formula & system & method & remark & segregation energy from a substitutional site in bulk Ru (negative if bound) [eV] \\
\hline
In at the (10-11)[1-210] symmetric tilt grain boundary in hcp Ru & substituting on the most compressed Ru site, one solute atom per 0.66 nm² & r2SCAN & this method missed its lab check & -0.18 \\